Calculations on Ba3Cu3SiGe2 (R32) with SevenNet-0 (machine-learned potential) yield a Hill shear modulus of 16.56 GPa, a Hill Young's modulus EH of 43.82 GPa, a C11 of 59.66 GPa, a C12 of 30.22 GPa, a C13 of 29.55 GPa and a C33 of 75.68 GPa.
Calculations on InN₈ScY₆ (C2/m) (-1% equibiaxial strain in (001)) with PET-OMat-S (machine-learned potential) yield an atomic volume of 14 Å³/atom.
Calculations on Se₃Sn₂Sr₂Te₃ (Cm) with DFT (PBE) yield a density of states N(E) averaged over approximately EF ± 0.2 eV of 0.123 states/eV per atom.
With SevenNet-l3i5 (machine-learned potential), we obtain for AlFe₄LiSe₈ (F4̄3m) a Hill shear modulus of 15.22 GPa, a Hill Young's modulus EH of 42.63 GPa, a C11 of 88.70 GPa, a C12 of 62.85 GPa and a C44 of 16.97 GPa.
With PBE+U, we obtain for AgO₁₃Ti₂V₆ (P1) a calculated k-mesh bandgap (can be wider than the actual bandgap, values under 0.1 eV given as 0) of 0.91 eV.
Calculations on CdHg₂O₆Zn₃ (Cm) with DFT (PBEsol) yield a density ρ of 7.886 g/cm3, an average distance from each atom to its closest neighbor of 2.038 Å, a length of lattice vector a of 18.70 Å, a unit-cell parameter b of 3.349 Å, a c-axis lattice parameter of 5.416 Å and a ∠(a, c) of the conventional cell of 90.42 deg.
With DFT (r2SCAN), we obtain for O₆Pb₂TiZr (I4mm) a length of lattice vector a of 5.694 Å, a density ρ of 7.954 g/cm3 and an average distance from each atom to its closest neighbor of 2.054 Å.
With DFT (PBEsol), we obtain for O₃PbSb (Fm3̄m) an atomic volume of 15 Å³/atom.
Calculations on β-MoSi₂ (+3.6% equibiaxial strain in (0001)) with PET-OMAD-S (machine-learned potential) yield a minimum optical phonon frequency ω_min at the Γ point (imaginary modes negative) of 175.1 1/cm.
With rSCAN, we obtain for B4N3P (Imm2) a conduction-band effective mass of 0.36 m₀.
With DFT (PBE), we obtain for InGaBAs3 (P3m1) a density ρ of 5.232 g/cm3, an average distance from each atom to its closest neighbor of 2.325 Å, a length of lattice vector a of 3.950 Å, a c-axis lattice parameter of 9.870 Å and a mean B-site bond distance (CN = 4) of 2.289 Å.
Calculations on O₇SnV₃ (P2₁/m) with PBE+U yield a heat of formation of -2.3 eV per atom.
With HSE06@PBE, we obtain for Os4GeSi3 (R3) (-1.5% biaxial strain in the (11-20) plane) a calculated minimum direct energy gap of 0.888 eV.
With optB88-vdW, we obtain for Al₂C₃Zr₅ (R3̄m) a density of states N(E) averaged over approximately EF ± 0.2 eV of 0.288 states/eV per atom.
With DFT (PBE), we obtain for PdAuSn2 (P-3m1) (+0.75% uniaxial strain along [0001]) an atomic volume of 22 Å³/atom.
With DFT-LDA, we obtain for a sheet of ZrSeTe (remark: doubtful) an E_vac − E_CBM of 5.4 eV.